Calculated properties

| crystal | system | theory | remark | result |
|---|---|---|---|---|
| the reaction CH3NH2* → CH3NH* + H* on Ru(10-15) | - | harmonic transition-state theory on optB88-vdW//rev-vdW-DF2 | the same calculation in rev-vdW-DF2 missed its lab check on barriers | log10 of the forward rate constant in s⁻¹ (200 °C) 4.8; log10 of the forward rate constant in s⁻¹ (300 °C) 6.2; log10 of the forward rate constant in s⁻¹ (400 °C) 7.2; log10 of the backward rate constant in s⁻¹ (300 °C, per site at unit coverages) 0.8; log10 of the reaction probability per collision from the gas (300 °C) 0.0 |
| reaction Mo(CH2CHCH2)Cp(CO)2* → MoCp(CO)2* + CH2CHCH2* on Mo(110) precovered with 11.4 H per nm² | slab cell with a surface area of 1.75 nm² | harmonic transition-state theory on rev-vdW-DF2 | this method missed its lab check on clean surfaces' barriers; an adsorbed state may be short-lived; the path may rise further; only an estimate, as no saddle converged; may be too fast, as any rise to the separated fragments isn't counted | log10 of the forward rate constant in s⁻¹ (200 °C) 11.2; log10 of the forward rate constant in s⁻¹ (300 °C) 11.6; log10 of the forward rate constant in s⁻¹ (400 °C) 11.9 |
| H<sub>2</sub>* + F* -> HF* + H* step on the Rh(111) slab | - | harmonic transition-state theory on RPBE//rev-vdW-DF2 | - | log10 of the forward rate constant in s⁻¹ (200 °C, per site at unit coverages) 10.9; log10 of the forward rate constant in s⁻¹ (300 °C, per site at unit coverages) 11.1; log10 of the forward rate constant in s⁻¹ (400 °C, per site at unit coverages) 11.2; log10 of the backward rate constant in s⁻¹ (300 °C, per site at unit coverages) 4.9 |
| hfac loss from SiOC(CF<sub>3</sub>)(CHC(CF<sub>3</sub>)(O))* to give Si* and hfac* on Ir(111) | hfac: hexafluoroacetylacetonate | harmonic transition-state theory on rev-vdW-DF2 | this method missed its lab check on barriers | log10 of the forward rate constant in s⁻¹ (200 °C) 6.3; log10 of the forward rate constant in s⁻¹ (300 °C) 7.5; log10 of the forward rate constant in s⁻¹ (400 °C) 8.4; log10 of the backward rate constant in s⁻¹ (300 °C, per site at unit coverages) 10.1 |